{"formula": "TmCuS2", "sg": "Pnma", "xc": "r2SCAN shifted to the HSE06 gap", "remark": "4f levels left out", "lowest photon energy with direct absorption coefficient α_dir ≥ 1 μm⁻¹ [eV]": 3.01, "computed E_onset − E_g [eV]": 0.32, "lowest photon energy with direct absorption coefficient α_dir ≥ 10 μm⁻¹ [eV]": 3.40, "direct contribution to the absorption coefficient at 589 nm [per μm]": 0.00, "photovoltaic efficiency limit of a 0.5 μm film from direct optical transitions [%]": 4.1}